First-principles data

Be$_{2}$PbSiP$_{4}$ (I$\bar{4}$)
functional: r²SCAN
volume: 18.7 Å³ per atom

LiI (P63mc)
functional: DD-r2SCANH with spin-orbit coupling
excess of the least direct gap over the band gap by DD-r2SCANH: 0.00 eV